DFT results

Within r2SCAN, GaAlAu2Ge2Se8 (No. 5) is found to have an enthalpy of mixing ΔH_mix from the I-4 end members AuGaGeSe4 and AuAlGeSe4 of 0.087 meV per atom.